HSE06 gives near-interfacial V_O in model 2 of an amorphous SiO2/InGaZnO4 bilayer, both layers amorphous (interface 1, depth 1.7 Å into a-SiO2, 2 silicon neighbors) (remark: one site in one model; includes a wider rearrangement of the stack; not converged with the cell's size; this method missed its lab check) a Fermi level above the amorphous InGaZnO4 VBM at which charge states +2 and 0 have equal formation energy of 2.22 eV, an energy from the +2/0 transition level up to the amorphous InGaZnO4 CBM of 0.40 eV, a Fermi level above the amorphous SiO2 VBM at which charge states +2 and 0 have equal formation energy of 3.60 eV and an energy from the +2/0 transition level up to the amorphous SiO2 CBM of 3.87 eV.